DFT results

- amorphous InGaZnO4 of low density (4.75 g/cm³), Ga atom (bonded to 4 O at 1.83 to 1.90 Å), defect-free, quenched sample 8: r2SCAN with semicore states (remark: such values missed their lab check; a learned potential made the glass) ⁷¹Ga NMR quadrupolar coupling parameter C_Q 19.9 MHz
- In-Ga-Zn oxide (amorphous, 2:1:2 metal atomic ratio), Ga atom (bonded to 5 O at 1.86 to 2.15 Å), defect-free, melt-quenched sample 2: r2SCAN with semicore states (remark: such values missed their lab check; a learned potential made the glass) ⁷¹Ga NMR quadrupolar coupling parameter C_Q 7.3 MHz
- amorphous In-Ga-Zn oxide (In:Ga:Zn = 2:2:1), Ga atom (bonded to 4 O; 3.17 Å from the defect) at interstitial H (charge -1; as H on metal; nearest metals In at 1.8 Å, In at 1.9 Å, Ga at 2.7 Å, Ga at 3.2 Å and In at 3.4 Å): LAK on r2SCAN geometries (remark: such values missed their lab check; a learned potential made the glass; usually not the lowest form at this charge) ⁷¹Ga NMR quadrupolar coupling parameter C_Q 15.0 MHz
- amorphous-phase Ga<sub>2</sub>O<sub>3</sub>, Ga atom (bonded to 4 O at 1.79 to 1.88 Å), defect-free, melt-quenched sample 1: HSE06 on r2SCAN geometries (remark: such values missed their lab check; a learned potential made the glass) ⁷¹Ga NMR quadrupolar coupling parameter C_Q -13.9 MHz
- amorphous gallium zinc oxide with an atomic Ga:Zn ratio of 1:2, Ga atom (bonded to 5 O at 1.89 to 2.12 Å), defect-free, melt-quenched sample 1: r2SCAN with semicore states (remark: such values missed their lab check; a learned potential made the glass) ⁷¹Ga NMR quadrupolar coupling parameter C_Q -25.3 MHz
- amorphous In-Ga-Zn oxide (In:Ga:Zn = 4:2:3), Ga atom (bonded to 5 O at 1.88 to 2.05 Å), defect-free, quenched sample 5: LAK on r2SCAN geometries (remark: such values missed their lab check; a learned potential made the glass) ⁷¹Ga NMR quadrupolar coupling parameter C_Q 9.7 MHz
- amorphous indium gallium oxide with an atomic In:Ga ratio of 1:1, Ga atom (with a share of the trapped electrons; neighbours O at 1.90, 1.90, 2.00 and 2.16 Å; nearest metal In at 2.65 Å; 3.3 Å from the defect) at interstitial H (charge -1; as a hydroxyl; nearest metals Ga at 2.5 Å, Ga at 2.5 Å, Ga at 2.5 Å, In at 2.5 Å and Ga at 3.1 Å): r2SCAN (remark: such values missed their lab check; a learned potential made the glass; metals trap two of the electrons, and in HSE06 such forms are almost never as stable as charge +1; includes a lasting rearrangement of the glass) ⁷¹Ga NMR quadrupolar coupling parameter C_Q 11.1 MHz, EFG tensor asymmetry 0.33
- In-Ga-Zn oxide (amorphous, 1:2:1 metal atomic ratio), Ga atom (bonded to 4 O; 3.92 Å from the defect) at interstitial H (charge -1; as a hydroxyl; nearest metals Ga at 2.3 Å, In at 2.4 Å, Ga at 2.6 Å, Zn at 2.6 Å and In at 2.6 Å): HSE06 on r2SCAN geometries (remark: such values missed their lab check; a learned potential made the glass; metals trap two of the electrons, and in HSE06 such forms are almost never as stable as charge +1; includes a lasting rearrangement of the glass) ⁷¹Ga NMR quadrupolar coupling parameter C_Q -20.0 MHz
- In-Ga-Zn oxide (amorphous, 1:4:1 metal atomic ratio), Ga atom (neighbours O at 1.84, 1.90, 1.94, 1.96 and 2.03 Å; nearest metal Ga at 2.92 Å; 2.51 Å from the defect) at interstitial H (charge +1; as a hydroxyl; nearest metals Ga at 2.5 Å, Ga at 2.5 Å, Ga at 2.7 Å, Ga at 2.7 Å and Ga at 2.8 Å): HSE06 on r2SCAN geometries (remark: such values missed their lab check; a learned potential made the glass) ⁷¹Ga NMR quadrupolar coupling parameter C_Q 16.9 MHz, EFG tensor asymmetry 0.09
- amorphous indium gallium oxide with an atomic In:Ga ratio of 2:1, Ga atom (bonded to 5 O; 3.27 Å from the defect) at interstitial H (charge -1; as a hydroxyl; nearest metals In at 2.4 Å, In at 2.5 Å, In at 2.6 Å, Ga at 2.8 Å and In at 3.1 Å): LAK on r2SCAN geometries (remark: such values missed their lab check; a learned potential made the glass; the structure isn't a minimum in HSE06; it may ionize in a larger cell; metals trap two of the electrons, and in HSE06 such forms are almost never as stable as charge +1) ⁷¹Ga NMR quadrupolar coupling parameter C_Q 26.0 MHz
- amorphous In-Ga-Zn oxide (In:Ga:Zn = 1:3:2), Ga atom (bonded to 4 O; 3.98 Å from the defect) at an O vacancy holding two H (charge +2; as one H on metal and a hydroxyl; the missing O was bonded to 2 Ga and 1 Zn; nearest metals Ga at 1.7 Å, Zn at 1.9 Å, Ga at 2.5 Å, Ga at 3.1 Å and In at 3.5 Å): HSE06 on r2SCAN geometries (remark: such values missed their lab check; a learned potential made the glass) ⁷¹Ga NMR quadrupolar coupling parameter C_Q 9.9 MHz
- In-Ga-Zn oxide (amorphous, 2:1:1 metal atomic ratio), Ga atom (bonded to 4 O; 3.97 Å from the defect) at an O vacancy holding one H (charge +1; as H on metal; the missing O was bonded to 2 In, 1 Ga and 1 Zn; nearest metals In at 2.1 Å, Zn at 2.2 Å, In at 2.2 Å, Ga at 2.5 Å and Zn at 3.0 Å): LAK on r2SCAN geometries (remark: such values missed their lab check; a learned potential made the glass; the sign means little, as η is near 1) ⁷¹Ga NMR quadrupolar coupling parameter C_Q 20.2 MHz
- amorphous Ga-Zn oxide (Ga:Zn = 5:1), Ga atom (bonded to 4 O at 1.83 to 1.90 Å), defect-free, quenched sample 1: r2SCAN with semicore states (remark: such values missed their lab check; a learned potential made the glass) ⁷¹Ga NMR quadrupolar coupling parameter C_Q 18.5 MHz
- amorphous gallium zinc oxide with an atomic Ga:Zn ratio of 1:1, Ga atom (bonded to 4 O; 2.24 Å from the defect) at interstitial H (charge -1; as H on metal; nearest metals Zn at 1.6 Å, Ga at 2.2 Å, Ga at 2.4 Å, Ga at 2.9 Å and Ga at 3.0 Å): HSE06 on r2SCAN geometries (remark: such values missed their lab check; a learned potential made the glass; usually not the lowest form at this charge; the sign means little, as η is near 1) ⁷¹Ga NMR quadrupolar coupling parameter C_Q -23.5 MHz
- amorphous indium gallium oxide with an atomic In:Ga ratio of 1:5, Ga atom (bonded to 5 O; to 6 O without the defect; 3.72 Å from the defect) at interstitial H (charge -1; as H on metal; nearest metals Ga at 1.5 Å, Ga at 2.5 Å, In at 2.5 Å, Ga at 3.0 Å and Ga at 3.2 Å): r2SCAN (remark: such values missed their lab check; a learned potential made the glass; usually not the lowest form at this charge; includes a lasting rearrangement of the glass) ⁷¹Ga NMR quadrupolar coupling parameter C_Q -9.6 MHz, EFG tensor asymmetry 0.81
- amorphous indium gallium oxide with an atomic In:Ga ratio of 1:2, Ga atom (bonded to 4 O; to 5 O without the defect; 2.73 Å from the defect) at interstitial H (charge +1; as a hydroxyl; nearest metals Ga at 2.5 Å, Ga at 2.5 Å, Ga at 2.7 Å, Ga at 3.3 Å and Ga at 3.5 Å): LAK on r2SCAN geometries (remark: such values missed their lab check; a learned potential made the glass) ⁷¹Ga NMR quadrupolar coupling parameter C_Q -21.3 MHz